According to r2SCAN molecular dynamics, the recoil ejection of SiF from the surface of (2×1)-reconstructed Si(100) surface with each dimer bearing one H and one OH, the latter always on the same side of the row, and then 3.4 × 10¹⁴ cm⁻² of F put in place of OH (kick along the outward normal to the group SiF as a whole, which has 3 Si-Si bonds to the surface and whose Si lies 1.51 Å below the highest atom, 1.18 nm² cell at 0 K, one trajectory after a recoil of 8.666 eV) has a change in SiF height from 0 to 8.8 fs of 0.51 angstrom, a change in SiF height from 0 to 19.3 fs of 1.06 angstrom, a change in SiF height from 0 to 29.8 fs of 1.50 angstrom, a change in SiF height from 0 to 44.8 fs of 2.03 angstrom, a change in SiF height from 0 to 61.3 fs of 2.54 angstrom and a change in SiF height from 0 to 79.3 fs of 3.03 angstrom.